1. AlMo (Cmmm, no. 65), lattice fixed to that of TiMo: PBEsol (remark: without LO-TO splitting) highest zone-center phonon 382 cm-1